* CaZn4SeTe4 in Imm2: PET-MAD-S 1.6+D3(BJ) (machine-learned potential) minimum optical phonon frequency ω_min at the Γ point (imaginary modes negative) 18.45 cm^-1